Calculated properties

MoTe2 (P-6m2), free carriers (electrons) by r2SCAN + spin-orbit coupling (remark: The undoped crystal's own electrons and holes change the coefficient by 10 μV/K or more up to 10¹⁸ per cm³ at 900 K, and the second set's often at heavier doping and lower temperature too. Those values hang on the gap, and on giving electrons and holes the same relaxation time. r2SCAN usually makes a gap too narrow. HSE06 gives these bands a gap of 1.25 eV) → Seebeck coefficient at 300 K (doping 1e+18 per cm³) -650 μV/K, Seebeck coefficient at 300 K (doping 1e+19 per cm³) -452 μV/K, Seebeck coefficient at 300 K (doping 1e+20 per cm³) -258 μV/K, Seebeck coefficient at 300 K (doping 1e+21 per cm³) -92 μV/K
BaMgF6 (C2/m) by HSE → electronic permittivity 2.68, refractive index 1.64, birefringence 0.580, reflectance below the gap 0.058, electronic polarisability 10.0 Å³ per formula unit
Ag6SeSF2 (P1), holes by HSE06 + spin-orbit coupling → Seebeck coefficient at 300 K (doping 1e+18 per cm³) 558 μV/K, Seebeck coefficient at 300 K (doping 1e+19 per cm³) 361 μV/K, Seebeck coefficient at 300 K (doping 1e+20 per cm³) 176 μV/K, Seebeck coefficient at 300 K (doping 1e+21 per cm³) 35 μV/K
AgCr4SnSe8 (F-43m) by r²SCAN → mean phonon frequency (Ag) 87 cm-1, mean phonon frequency (Cr) 214 cm-1, mean phonon frequency (Sn) 123 cm-1, mean phonon frequency (Se) 149 cm-1
Ba5Al5Sn (P-6m2) by PBEsol + spin-orbit coupling → phonon energy below which half of the resistivity at 77 K lies 9.0 meV
ordered Sn0.8Ge0.2Te0.8Se0.2 (R3m) by r2SCAN and r2SCAN+rVV10 → static dielectric constant 318
grattarolaite (Fe3O3(PO4)) (R3m) by r2SCAN+U → percent change of axes for 1 percent of volume (a) 0.41, percent change of axes for 1 percent of volume (c) 0.18
BeZnSi2P4 (I-4) by r²SCAN → rms displacement at 298 K (P, c) 0.073 Å, rms displacement at 298 K (P, perpendicular to c) 0.074 Å
Pd(SeO3)2 (P2_1/c), at 300 K by r²SCAN → median speed (heat carriers along the best direction) 2.2 km/s, median lifetime (heat carriers along the best direction) 24 ps
Ag2AlBO4 (I-4) by r²SCAN → vibrational free energy (50 K) 79 meV/atom, vibrational free energy (100 K) 76 meV/atom, vibrational free energy (200 K) 64 meV/atom, vibrational free energy (298 K) 46 meV/atom, vibrational free energy (600 K) -43 meV/atom, vibrational free energy (1000 K) -215 meV/atom
CaRu2O6 (P-31m), at 300 K by r²SCAN → lattice thermal conductivity 8.6 W/(m K), isotopically pure lattice thermal conductivity 8.7 W/(m K), lattice thermal conductivity in 100 nm grains 6.1 W/(m K), lattice thermal diffusivity 3.5 mm²/s, isochoric heat capacity 2.48 MJ/(m³ K), heat capacity weighted anharmonic linewidth percent of frequency 1.2
orthorhombic ZrMo2O8 by r²SCAN → rms displacement along one axis at 298 K (Zr) 0.087 Å, rms displacement along one axis at 298 K (Mo) 0.100 Å, rms displacement along one axis at 298 K (O) 0.147 Å